Calculations on the second intermediate in the aqueous cleavage of the Si-O bond of Si(OH)2F-OSi(OH)3 (a cluster model of SiO2) by water (4 further explicit waters, in pure water, associative path; at this point: adduct) with B3LYP-D4/C-PCM yield a Si-O distance (bond to the leaving group) of 1.656 Å. Calculations on the transition state of the gas-phase ligand exchange Pt(acac)2 + SiH2Cl2 → PtH(acac) + SiHCl2OC(CH3)(CHC(CH3)(O)) (singlet path; acac: acetylacetonate) with ωB97X-D3(BJ) yield a Si-O distance (forming bond) of 2.58 Å and a Si-O Mayer bond order (forming bond) of 0.11. Calculations on the second transition structure along the aqueous reaction pathway for F⁻-mediated Si–O scission in SiO2 modeled as a Si(OH)2F-OSi(OH)3 cluster (no further explicit waters, etchant at 1 mol/L, associative path; at this point: Si-O breaks and H transfer) with B3LYP-D4/C-PCM yield a Si-O distance (bond to the leaving group) of 2.517 Å and a magnitude of the imaginary frequency of 145 cm-1. Calculations on the reactant complex (RC) for the ligand-exchange reaction SiH(OCH3)3 + AlH3 → SiH2(OCH3)2 + AlH2(CH3O) in the gas phase (singlet) with ωB97X-D3(BJ) yield a Si-O distance (bond that the reaction breaks) of 1.70 Å, a Si-O Mayer bond order (bond that the reaction breaks) of 0.90, a Al-H distance (bond that the reaction breaks) of 1.60 Å, a Al-H Mayer bond order (bond that the reaction breaks) of 0.94, a Si-H distance (bond that the reaction forms) of 3.17 Å and a Si-H Mayer bond order (bond that the reaction forms) of 0.00. With B3LYP-D4/C-PCM, we obtain for the first transition state in the aqueous cleavage of the Si-O bond of Si(OH)3-OH by OH⁻ (4 further explicit waters, etchant at 1 mol/L, associative path; at this point: Si-O forms) a Si-O distance (bond to the leaving group) of 1.663 Å, a magnitude of the imaginary frequency of 186 cm-1, a Si-O distance (forming bond) of 2.360 Å and an angle between the forming bond and the bond to the leaving group of 80 degrees. Calculations on the first transition state for Si–O bond cleavage in Si(OH)3-OSi(OH)3 (SiO2 cluster model) by H3PO4 in water (4 further explicit waters, etchant at 1 mol/L, associative path; at this point: Si-O forms and H transfer) with B3LYP-D4/C-PCM yield a Si-O distance (bond to the leaving group) of 1.626 Å, a magnitude of the imaginary frequency of 146 cm-1, a Si-O distance (forming bond) of 2.290 Å and an angle between the forming bond and the bond to the leaving group of 84 degrees. Calculations on transition state 3 for the F⁻-mediated scission of the Si–O bond in Si(OH)F2–OSiH3 (model cluster for SiO2) in water (4 further explicit waters, etchant at 1 mol/L, associative path; at this point: 2 H transfers) with B3LYP-D4/C-PCM yield a Si-O distance (bond to the leaving group) of 1.793 Å and a magnitude of the imaginary frequency of 756 cm-1. With B3LYP-D4/C-PCM, we obtain for the first transition state in the aqueous cleavage of the Si-O bond of Si(C6H5)(OH)2-OSiH3 (a cluster model of a low-k film or a silane's monolayer) by water (helped by H3PO4) (3 further explicit waters, etchant at 1 mol/L, associative path; at this point: Si-O forms) a Si-O distance (bond to the leaving group) of 1.706 Å, a magnitude of the imaginary frequency of 104 cm-1, a Si-O distance (forming bond) of 2.326 Å and an angle between the forming bond and the bond to the leaving group of 175 degrees. Calculations on an intermediate of the gas-phase ligand exchange Ir(acac)(cod) + SiH(CH3)3 → IrH(cod) + Si(CH3)3(OC(CH3)(CHC(CH3)(O))) (singlet, whose only reacting bonds are the old Ir-O and the new Ir-H; acac: acetylacetonate, cod: 1,5-cyclooctadiene) with ωB97X-D3(BJ) yield a Si-O distance (bond that the reaction forms) of 3.14 Å and a Si-O Mayer bond order (bond that the reaction forms) of 0.00. Calculations on the 1st intermediate of aq. Si-O cleavage by H3PO4 (Si(OSiH3)2(OCH3)-OSiH3, cluster model for SiO2) (3 further explicit waters, etchant at 1 mol/L, associative path; at this point: adduct) with B3LYP-D4/C-PCM yield a Si-O distance (bond to the leaving group) of 1.675 Å. Calculations on TS2 for cleavage of the Si–O bond of the SiO2 model cluster Si(OH)2F-OSiH3 by HF in water (1 further explicit water, etchant at 1 mol/L, associative path; at this point: 2 H transfers) with B3LYP-D4/C-PCM yield a Si-O distance (bond to the leaving group) of 1.742 Å and a magnitude of the imaginary frequency of 172 cm-1. With ωB97X-D3(BJ), we obtain for the reactant complex of the gas-phase ligand exchange Al(CH3CH(CH3)O)(CH3)2 + SiCl(CH3)3 → Al(CH3)2Cl + Si(CH3)3(OCH(CH3)2) (singlet) a Si-O distance (bond that the reaction forms) of 3.55 Å and a Si-O Mayer bond order (bond that the reaction forms) of 0.00. Calculations on the first transition state in the aqueous cleavage of the Si-O bond of Si(OSiH3)(OH)F-OSiH3 (a cluster model of SiO2) by HF2⁻ with NH4⁺ (3 further explicit waters, etchant at 1 mol/L, its parts already together, associative path; at this point: Si-F forms) with B3LYP-D4/C-PCM yield a Si-O distance (bond to the leaving group) of 1.630 Å, a magnitude of the imaginary frequency of 130 cm-1, a Si-F distance (forming bond) of 2.157 Å and an angle between the forming bond and the bond to the leaving group of 84 degrees. With B3LYP-D4/C-PCM, we obtain for the first transition state in the aqueous cleavage of the Si-O bond of Si(OH)3-OAs(OH)2 (a cluster model of arsenic-doped oxide) by OH⁻ with N(CH3)4⁺ (3 further explicit waters, etchant at 1 mol/L, its parts already together, associative path; at this point: Si-O forms and H transfer) a Si-O distance (bond to the leaving group) of 1.676 Å, a magnitude of the imaginary frequency of 660 cm-1, a Si-O distance (forming bond) of 1.896 Å and an angle between the forming bond and the bond to the leaving group of 91 degrees. Calculations on the second TS of hydrolytic Si–O bond scission by H2O in aqueous Si(OH)2F-OSi(OH)3 (a molecular model of SiO2) (no further explicit waters, etchant at 1 mol/L, associative path; at this point: Si-O breaks and H transfer) with B3LYP-D4/C-PCM yield a Si-O distance (bond to the leaving group) of 2.546 Å and a magnitude of the imaginary frequency of 103 cm-1. Calculations on the gas-phase proton-transfer reaction Si(OCH3)4 + CH3CH2OH → Si(OCH2CH3)(OCH3)3 + CH3OH with ωB97X-D3(BJ) yield a Si-O distance (new bond in the first product) of 1.63 Å, a Si-O Mayer bond order (new bond in the first product) of 1.22, a Hirshfeld charge on the Si in the first product of 0.55 e, a H-O distance (new bond in the second product) of 0.96 Å and a H-O Mayer bond order (new bond in the second product) of 0.98. Calculations on the second intermediate in the aqueous cleavage of the Si-O bond of Si(OSiH3)F2-OSiH3 (a cluster model of SiO2) by acid hydrolysis with H3O⁺ (6 further explicit waters, etchant at 1 mol/L, associative path; at this point: adduct) with B3LYP-D4/C-PCM yield a Si-O distance (bond to the leaving group) of 1.650 Å. With B3LYP-D4/C-PCM, we obtain for the second transition state in the aqueous cleavage of the Si-O bond of Si(OH)3-OSi(OH)3 (a cluster model of SiO2) by H3PO4 (no further explicit waters, etchant at 1 mol/L, associative path; at this point: Si-O breaks) (remark: the vibrations don't confirm a saddle) a Si-O distance (bond to the leaving group) of 2.080 Å. With B3LYP-D4/C-PCM, we obtain for the second transition state in the aqueous cleavage of the Si-O bond of Si(NH2)3-OSiH3 (a cluster model of silicon oxynitride) by OH⁻ with N(CH3)4⁺ (3 further explicit waters, etchant at 1 mol/L, its parts already together, associative path; at this point: Si-O breaks) a Si-O distance (bond to the leaving group) of 2.353 Å and a magnitude of the imaginary frequency of 166 cm-1. With B3LYP-D4/C-PCM, we obtain for the second transition state in the aqueous cleavage of the Si-O bond of Si(OH)F2-OH by HF with HCl (3 further explicit waters, etchant at 1 mol/L, its parts already together, associative path; at this point: H transfer) a Si-O distance (bond to the leaving group) of 1.740 Å and a magnitude of the imaginary frequency of 269 cm-1. With B3LYP-D4/C-PCM, we obtain for the second intermediate in the aqueous cleavage of the Si-O bond of SiF3-OSiH3 (a cluster model of SiO2) by HF (2 further explicit waters, etchant at 1 mol/L, associative path; at this point: adduct) a Si-O distance (bond to the leaving group) of 1.857 Å. Calculations on the first intermediate in the aqueous cleavage of the Si-O bond of Si(OH)3-OB(OH)3⁻ (a cluster model of borosilicate glass) by water (helped by NH3) (3 further explicit waters, etchant at 1 mol/L, associative path; at this point: adduct) with B3LYP-D4/C-PCM yield a Si-O distance (bond to the leaving group) of 1.773 Å. With B3LYP-D4/C-PCM, we obtain for the 2nd intermediate of Si-O scission in SiO2 wet etching (etchant H3PO4, water solvent, cluster model Si(OH)F2-OSiH3) (2 further explicit waters, etchant at 1 mol/L, associative path; at this point: adduct) a Si-O distance (bond to the leaving group) of 1.871 Å. Calculations on the intermediate for aqueous cleavage of the Si-O bond in the SiH2(GeH3)-OH cluster model of SiGe by HF in the presence of H3O⁺ (3 further explicit waters, etchant at 1 mol/L, its parts already together, associative path; at this point: adduct) with B3LYP-D4/C-PCM yield a Si-O distance (bond to the leaving group) of 2.332 Å, a Si-F distance (new bond) of 1.685 Å and an angle between the new bond and the bond to the leaving group of 175 degrees.